Simulation summary

Calculations on Cs2Pt2Cd (R-3m) with r²SCAN+rVV10 yield an energy of the cheapest swap of two unlike atoms of 0.02 eV. With r²SCAN+rVV10, we obtain for a (013)-oriented ScTiGe4 surface (Amm2) a surface energy of 1.37 J/m2. Calculations on RbSbSe2 (P-1) with DFT-r2SCAN yield a calculated least direct gap of 1.88 eV. With DFT-r2SCAN, we obtain for a (011)-oriented Li15AgTa16O48 surface (P-1) a surface energy of 0.76 J/m2.